First-principles data

v2-sregTM gives a neutral Rh vacancy (next to 8 Rh and 4 Sn) in WRh6Sn (P4/mmm) (32-atom cell) a D(E) averaged from about 0.4 eV below to about 0.4 eV above EF of 0.672 states/eV per atom.
r2SCAN+rVV10 predicts that a neutral Zr antisite on the Ir site (Zr_Ir) in Zr2IrPtSi2 (Pmn21, no. 31) (supercell of 24 atoms) has a D(E) averaged from about 0.4 eV below to about 0.4 eV above EF of 0.452 states/eV per atom.